AgAsS₃ [Pnma, orthorhombic] by r2SCAN+rVV10 => mean electron effective mass 1.30 m_e
IrBi₂Se₄Cl [C2/m, monoclinic] by r2SCAN+rVV10 => quadrupole coupling size (Cl) 14.8 MHz, highest NQR line (Cl) 7.90 MHz